{"compound": "ordered Mg0.5Zn0.5O", "space_group": "Cm, no. 8", "system": "Cu_{Zn} center (site 3 of 3), Cu doping level: 11.1%", "method": "PBEsol+U+D3", "net μ_spin per cell [μB]": 1, "largest atomic spin magnetic moment [μB]": 0.721}
{"compound": "LiMnF3", "space_group": "P6322, no. 182", "system": "neutral Cu_{i} center, supercell of 30 atoms", "method": "DFT-PBE", "remark": "not the ground state", "net μ_spin per cell [μB]": 29.07}